{"compound": "H-covered Si₀.₅Ge₀.₅(100)-(2×1) in which both atoms of every dimer carry one H each", "system": "methylsilane adsorbed, 1.22 nm² cell, gas at 10 Pa", "method": "transition-state theory on r2SCAN+rVV10", "remark": "not checked against measurements; one random arrangement of the alloy", "log10 of the equilibrium fractional coverage by the intact molecule, ignoring reactions (250 °C)": -9.0}
{"compound": "Ru(dmpd) adsorbed on Ru(10-11)", "system": "dmpd: 2,4-dimethylpentadienyl", "method": "rev-vdW-DF2", "net Bader charge on the adsorbate [e]": -0.39, "work function change on adsorption (one adsorbate per 0.93 nm²) [eV]": -1.13, "highest harmonic wavenumber of the adsorbate [cm-1]": 3038}
{"compound": "glassy InGaZnO₄", "system": "In atom (bonded to 5 O; 2.76 Å from the defect) at interstitial H (charge +1; as a hydroxyl; nearest metals Ga at 2.5 Å, In at 2.6 Å, In at 2.8 Å, Zn at 2.8 Å and Ga at 2.8 Å)", "method": "DFT (r2SCAN)", "remark": "not checked against measurements; a learned potential made the glass; without the cell's charged background, about 0.2 eV higher per unit of positive charge; with the core hole its sign may differ", "initial-state In 1s binding-energy shift (relative to its element's mean in the defect-free film) [eV]": 0.41, "initial-state In 1s binding-energy shift (relative to the same atom without the defect) [eV]": 0.40}
{"compound": "2H-MoS2", "space_group": "P63/mmc", "system": "interstitial H, 2H polytype, at the measured lattice, charge -1", "method": "DFT (r2SCAN)", "remark": "such values missed their lab check, which had only other elements", "initial-state S 2p binding-energy shift from the perfect crystal (mean over 2 atoms 4.5 Å from the defect's centre) [eV]": -0.43, "initial-state S 2p binding-energy shift from the perfect crystal (mean over 2 atoms 5.4 Å from the defect's centre) [eV]": -0.37}
{"compound": "gaseous Ru(cod)(CO)3", "system": "name: tricarbonyl(1,5-cyclooctadiene)ruthenium", "method": "r2SCAN-D4//ωB97X-D3(BJ)", "remark": "not checked against measurements", "vertical ionization energy [eV]": 7.58, "adiabatic ionization energy [eV]": 6.78, "adiabatic electron affinity (the anion is rearranged) [eV]": 0.65, "anion vertical detachment energy (the anion is rearranged) [eV]": 1.67}
{"compound": "reaction POF(g) + e⁻ → PF(g) + O⁻(g)", "method": "PBE0-D3(BJ)//ωB97X-D3(BJ)", "remark": "not checked against measurements", "thermochemical threshold energy at 0 K [eV]": 5.40}
{"compound": "atomic bromine overlayer on the molybdenum (111) surface", "system": "1.2 nm² cell", "method": "optB88-vdW//rev-vdW-DF2", "mean formation energy per adsorbate (0.8 per nm², against Br2(g)) [eV]": -2.85, "mean formation energy per adsorbate (5.0 per nm², against Br2(g)) [eV]": -2.96, "mean formation energy per adsorbate (5.8 per nm², against Br2(g)) [eV]": -2.96, "mean formation energy per adsorbate (6.7 per nm², against Br2(g)) [eV]": -2.86, "mean formation energy per adsorbate (7.5 per nm², against Br2(g)) [eV]": -2.72, "mean formation energy per adsorbate (9.2 per nm², against Br2(g)) [eV]": -2.33}
{"compound": "bare monoclinic HfO2(-111)", "system": "surface Hf atom (bonded to 6 O, and to O of the adsorbate; 1.3 Å below the adsorbate-free surface's top heavy atom) beside intact adsorbed EtOH, coverage 0.76 per nm²", "method": "r2SCAN on r2SCAN+rVV10 geometries", "Bader charge of Hf (ground state) [e]": 2.65, "Bader charge of Hf (with the core hole, counting its charge) [e]": 2.79}